Calculated properties

We ran transition-state theory on rev-vdW-DF2//r2SCAN+rVV10 on the etch step (*O)3SiF + HF(g) + HF(g) → (*O)2SiF2 + *OH + HF(g) (HF breaking the Si-O back bond, with a second HF as the proton's relay) on amorphous SiO2 surface with 4.1 fluorine atoms per square nanometer (at the Si that starts bonded to F at 1.56, O at 1.61, O at 1.62 and O at 1.64 Å, whose 1.64 Å bond breaks, 1.45 nm² cell) (remark: r2SCAN+rVV10 missed its lab check on barriers; one patch of a glass that a learned potential made; one site of one small amorphous model; the surface is metastable, as it has a lower form) and found that its log₁₀ of the surface reaction rate constant k (s⁻¹) from the adsorbed state at 25 °C is -0.9, its log₁₀ of the surface reaction rate constant k (s⁻¹) from the adsorbed state at 250 °C is 4.6 and its log₁₀ of the surface reaction rate constant k (s⁻¹) from the adsorbed state at 600 °C is 7.4.
We ran transition-state theory on ωB97M-V//r2SCAN+rVV10 on the reaction N-SiH2Cl* + NH3 + NH3 → N-SiH2(NH2)* + NH3·HCl (co-reactant's ligand exchange; following N-H* + SiH2Cl2 → N-SiH2Cl* + HCl; the grafted Si is bonded to one NH of the surface) on β-Si3N4(0001) bearing 6.0 NH2 groups and 6.0 NH groups per nm² (1.50 nm² cell) (remark: r2SCAN+rVV10 missed its lab check on barriers; the products lie above the transition state; this method's largest rise lies between other states) and found that its log10 k (s⁻¹) for barrier crossing from the adsorbed state, 100 °C is 7.5, its log10 k (s⁻¹) for barrier crossing from the adsorbed state, 200 °C is 8.5, its log10 k (s⁻¹) for barrier crossing from the adsorbed state, 300 °C is 9.1 and its log10 k (s⁻¹) for barrier crossing from the adsorbed state, 400 °C is 9.6.